Crystal & Space group & System & Theory & Remark & Result \\
\hline
La2MgSiO6 & R-3 & - & r2SCANh & - & calculated VBM–CBM gap 5.30 eV \\
Nd₂NiMnO₆ & C2/m, monoclinic & - & r2SCAN+U & 4f levels left out & calculated direct band gap 2.34 eV \\
Ag₂NbO₃ & C2/m, monoclinic & - & r²SCAN & - & volume per atom 15.1 Å³ per atom \\
Cr₂Mn₃H₅ & I4/mmm, tetragonal & - & r²SCAN & - & elastic shear modulus 119 GPa; E 281 GPa \\
FeCuAsI & P2₁/c, monoclinic & - & r2SCAN+rVV10 & - & density 6.55 g/cm3; decomposition energy ΔEd (compound minus competing phases) 80 meV per atom; cohesive energy 3.51 eV atom⁻¹; DOS at the Fermi level 0.07 per eV per atom \\
ErFe3N4 & Pnma & - & r²SCAN & - & volume per atom 12.4 Å³ per atom \\
ZrNb₃Fe₆Ga₂ & P3m1, trigonal & (11-20) face & r²SCAN & - & surface energy per unit area 2.30 J/m^2 \\
Fe₇Al₂₇N₃₄ & C222, orthorhombic & - & r²SCAN & - & largest atom-resolved magnetic moment 3.34 Bohr magnetons; magnetization 0.00 T \\
Sc2Te3 & Fddd & - & HSE & - & calculated VBM–CBM gap 0.71 eV \\
Zr₅Al₃C₂ & Pmmn, orthorhombic & - & r²SCAN & - & density 5.40 g/cm3; decomposition energy ΔEd (compound minus competing phases) 57 meV per atom; cohesive energy 6.13 eV atom⁻¹; DOS at the Fermi level 0.39 per eV per atom \\
Ti7Ge & P-6m2 & - & r²SCAN & - & density 5.03 g/cm3; decomposition energy ΔEd (compound minus competing phases) 119 meV per atom; cohesive energy 4.72 eV atom⁻¹; DOS at the Fermi level 0.57 per eV per atom \\
VWSi₂ & P2₁, monoclinic & - & r²SCAN & - & density 8.76 g/cm3; decomposition energy ΔEd (compound minus competing phases) 102 meV per atom; cohesive energy 5.82 eV atom⁻¹; DOS at the Fermi level 0.39 per eV per atom \\
AlTiN & R3m, rhombohedral & - & r²SCAN & the magnetic order is undecided & largest atom-resolved magnetic moment 0.06 Bohr magnetons; magnetization 0.02 T; absolute value of the spin polarization at EF 39 %; energetic preference for ferromagnetism over the lowest-lying alternative ordering 3 meV per magnetic atom \\
Rb₂PaNbS₆ & Fm-3m, cubic & - & HSEsol & - & calculated VBM–CBM gap 0.47 eV \\
AlAsO₄ & I-4, tetragonal & - & the RPA on two polymorphs (on r2SCAN's orbitals) & - & RPA energy relative to the other polymorph 20 meV per atom \\
LaScHfO₅ & P2₁, monoclinic & - & r²SCAN & - & total magnetic moment per atom 0.00 μB per atom \\